| Crystal | Space group | Case | Theory | Remark | Specific surface energy [J/m²] |
|---|---|---|---|---|---|
| Sc2Fe2CSn2 (010) | C2/m | slab thickness = 8.4 Å | PBEsol | - | 1.67 |
| LaPbSbO6 (11-20) | P312 | slab thickness = 10.9 Å | HISS | doubtful: it includes the strain energy of another functional's geometry | 1.23 |